Simulation summary

At the PBEsol level, the (100) surface plane of SnGeO₄ (#65) (d_slab = 6.5 Å) shows an electron affinity of 7.02 eV.